Computed values

SiO2 on Si(111), Si atom (bonded to 1 F at 1.61 Å, 2 O at 1.63 Å and 1 Si at 2.32 Å; bonded to the added F; 1.3 Å into the amorphous SiO2 from the interface) at a Si dangling bond (backed by two O and one Si) with added F (charge 0; 1.6 Å into the amorphous SiO2 from the interface) in a stack by PBEsol ΔSCF on HSE06 geometries (remark: atoms' shifts narrowly missed their lab check; one small model of the interface; the frozen core made Si's shifts 12% too large in test molecules; includes this model's interface dipole) -> core-level Si 2p binding-energy shift (relative to the mean line inside the Si without the defect) 2.81 eV, initial-state part of the Si 2p shift (relative to the mean line inside the Si without the defect) 1.46 eV, final-state (screening) part of the Si 2p shift (relative to the mean line inside the Si without the defect) 1.35 eV